cubic Mo3Si in Pm-3n, #223, manganese at the silicon position (Mn_Si) | PBEsol on r2SCAN geometries (remark: not checked against measurements) | solution energy of Mn relative to bulk Mn and bulk Si 1.81 eV
bare (110) surface of rutile GeO2, reaction Ge* + 2 BCl3(g) → [2 B in Ge's place, with 2 Cl adsorbed]* + GeCl4(g) at a top Ge atom (originally bonded to 5 O), 1.43 nm² supercell | RPBE//r2SCAN+rVV10 (remark: not checked against measurements; sensitive to the slab's thickness) | energy change of the conversion reaction -1.97 eV